DFT results

Ba2Ta2O7 (Imma, No. 74), under biaxial strain of +1.5% in the (010) plane by DFT (r2SCAN) -> elastic strain energy 4.903 meV atom⁻¹, average in-plane normal stress (+ tensile, − compressive) 3.654 GPa
In2Ga3AlN6 (Pm, No. 6), under biaxial strain of +0.75% in the (001) plane by PET-OMat-S (machine-learned potential) -> elastic strain energy 1.575 meV atom⁻¹, average in-plane normal stress (+ tensile, − compressive) 2.467 GPa
scandium monoselenide (P6_3mc, No. 186) by PBE+D3(BJ) -> density ρ 3.954 g/cc, nearest-neighbor distance averaged over all atoms 2.594 Å, unit cell dimension a 3.943 Å, cell parameter along the c axis 7.732 Å, shortest interatomic distance involving Sc 2.594 Å
RbCo2F7 (Cmmm, No. 65) by DFT (r2SCAN) -> total magnetic moment per atom 0.00 μ_B/atom
ordered Sn0.5Ge0.5 (F-43m, No. 216), under 6 GPa by DFT-PBEsol -> enthalpy relative to the Pmma phase -27.77 meV atom⁻¹
ordered Ba0.5Sr0.5Pt5 (P6/mmm, No. 191), under biaxial strain of +1% in the (0001) plane by DFT-PBE -> unit cell dimension a 5.593 Å, cell parameter along the c axis 8.700 Å, density ρ 15.33 g/cc, nearest-neighbor distance averaged over all atoms 2.792 Å, shortest bond length from Ba to its first coordination sphere 3.229 Å, maximum first-shell Ba–neighbour separation r_max 3.548 Å
SrCaVO4 (I4mm, No. 107) by DFT-PBE (remark: doubtful: it includes the strain energy of another functional's geometry) -> formation enthalpy -2.74 eV atom⁻¹
Ba2InSbO6 (P4/mmm, No. 123) by PET-MAD-S 1.6 (machine-learned potential) (remark: without LO-TO splitting) -> top zone-centre optical mode 704 cm-1